DFT results

When infinite-layer LaNiO₂ (-3% (100) biaxial strain, out-of-plane dimension fixed) is calculated with r2SCAN, the D(E) averaged from about 0.2 eV below to about 0.2 eV above EF is 0.128 states/eV per atom, the spin polarisation in the vicinity of the Fermi level is 49.73 % and the maximum site-projected spin moment is 0.889 μB. When ZrNi₂ [#227] is calculated with LDA, the D(E) averaged from about 0.2 eV below to about 0.2 eV above EF is 1.062 states/eV per atom. We ran PBEsol on YTiPtPd [#216] (using the YScPtPd cell parameters) and found that its D(E) averaged from about 0.2 eV below to about 0.2 eV above EF is 1.207 states/eV per atom and its mean carrier speed at the Fermi energy is 3.058 10⁵ m/s. We ran SCAN on La₂AgIn₃ [#156] (P = 1.5 GPa) and found that its D(E) averaged from about 0.2 eV below to about 0.2 eV above EF is 0.148 states/eV per atom. We ran HISS on CuAuSn₈ [#21] and found that its D(E) averaged from about 0.2 eV below to about 0.2 eV above EF is 0.380 states/eV per atom. When Zr2SSeTe2 [P3m1] (-0.8% uniaxial strain along [11-20]) is calculated with LAK, the D(E) averaged from about 0.2 eV below to about 0.2 eV above EF is 0.453 states/eV per atom. When Ca₂HfZrSb₄ [#10] is calculated with vdW-DF2, the D(E) averaged from about 0.2 eV below to about 0.2 eV above EF is 0.210 states/eV per atom. When ZrPdAl [#194] (using the ZrNiAl cell parameters) is calculated with SCAN+rVV10, the D(E) averaged from about 0.2 eV below to about 0.2 eV above EF is 0.390 states/eV per atom.